First-principles data

At the PBE+D3(BJ) level, a sheet of Hf2ZrTaSe8 (space group C2/m) (1 layer) shows a density of states N(E) averaged over approximately E_F ± 0.2 eV of 0.309 states/eV per atom. According to DFT (LDA), Bi2Te3-type In2Te3 has a density of states N(E) averaged over approximately E_F ± 0.2 eV of 0.295 states/eV per atom. At the rev-vdW-DF2 level, a sheet of NbSnS2Se2 (space group Pm) (2 layers) shows a density of states N(E) averaged over approximately E_F ± 0.2 eV of 0.394 states/eV per atom. At the revPBE level, the Ag (001) surface (space group Fm-3m) (8.2 Å film) shows a density of states N(E) averaged over approximately E_F ± 0.2 eV of 0.273 states/eV per atom. At the DFT-PBE level, the (0001) surface of Ni3S2 (space group R32) (7.0 Å film) shows a density of states N(E) averaged over approximately E_F ± 0.2 eV of 1.084 states/eV per atom. At the DFT-PBE level, HfZr2N3 (space group P-3m1) shows a density of states N(E) averaged over approximately E_F ± 0.2 eV of 0.303 states/eV per atom. According to DFT-PBEsol, the Heusler Ni2MnSn (110) surface (6.3 Å film) has a density of states N(E) averaged over approximately E_F ± 0.2 eV of 0.619 states/eV per atom, a spin polarization ratio near the Fermi energy of -12.12 % and a max. atomic spin moment m_s of 3.769 Bohr magnetons. According to WC, HfTiS2Se2 (space group Pm) (remark: doubtful) has a density of states N(E) averaged over approximately E_F ± 0.2 eV of 0.141 states/eV per atom. At the PW91 level, the ZnAl2 (10-10) surface (space group P-3m1) (12.1 Å film) shows a density of states N(E) averaged over approximately E_F ± 0.2 eV of 0.350 states/eV per atom. At the RPBE level, the PbSi2 (11-20) surface (space group P3m1) (6.3 Å film) shows a density of states N(E) averaged over approximately E_F ± 0.2 eV of 0.331 states/eV per atom. At the DFT-r2SCAN level, a (0001) film of ReFe3 (about 10 Å thick ({0001} on the underlying hexagonal axes), with Ir for the outermost Fe) (remark: doubtful) shows a density of states N(E) averaged over approximately E_F ± 0.2 eV of 0.774 states/eV per atom. At the DFT-PBEsol level, the Ni3In2Bi2 (001) surface (space group C2/m) (15.4 Å film) shows a density of states N(E) averaged over approximately E_F ± 0.2 eV of 0.602 states/eV per atom. According to PW91, CuAs2 (space group Pnnm) has a density of states N(E) averaged over approximately E_F ± 0.2 eV of 0.429 states/eV per atom. According to PBE+D3(BJ), the LiAg (10-10) surface (space group R-3m) (6.8 Å film) has a density of states N(E) averaged over approximately E_F ± 0.2 eV of 0.339 states/eV per atom. According to PBE+D3(BJ), a sheet of HfZrSe2Te2 (space group Pm) (1 layer) (remark: doubtful: the k-mesh, or the interpolation on it, may be too coarse) has a density of states N(E) averaged over approximately E_F ± 0.2 eV of 0.200 states/eV per atom. According to DFT-PBE, the RuIr (110) surface (space group P4/mmm) (9.6 Å film) has a density of states N(E) averaged over approximately E_F ± 0.2 eV of 1.327 states/eV per atom. According to DFT-r2SCAN, the (100) surface of SrAl4 (space group I4/mmm) (13.2 Å film) has a density of states N(E) averaged over approximately E_F ± 0.2 eV of 0.267 states/eV per atom. At the RPBE level, RuCoAl2 (space group P2_1) shows a density of states N(E) averaged over approximately E_F ± 0.2 eV of 0.751 states/eV per atom. At the DFT-PBEsol level, the B2 NiAl (110) surface (space group Pm-3m) (4.0 Å film) shows a density of states N(E) averaged over approximately E_F ± 0.2 eV of 0.751 states/eV per atom. At the DFT-PBEsol level, the WMoSi4 (100) surface (space group C2/m) (7.8 Å film) shows a density of states N(E) averaged over approximately E_F ± 0.2 eV of 0.498 states/eV per atom. At the DFT (LDA) level, the InGaP2 (11-20) surface (space group R-3m) (7.5 Å film) shows a density of states N(E) averaged over approximately E_F ± 0.2 eV of 0.347 states/eV per atom. According to DFT-r2SCAN, the W2Ag (11-20) surface (space group P-3m1) (9.3 Å film) has a density of states N(E) averaged over approximately E_F ± 0.2 eV of 0.820 states/eV per atom. According to DFT-PBE, the TaWSi4 (010) surface (space group Cmmm) (15.9 Å film) has a density of states N(E) averaged over approximately E_F ± 0.2 eV of 0.333 states/eV per atom. At the DFT-PBEsol level, the PtCdAl4 (11-20) surface (space group R-3m) (8.5 Å film) shows a density of states N(E) averaged over approximately E_F ± 0.2 eV of 0.355 states/eV per atom.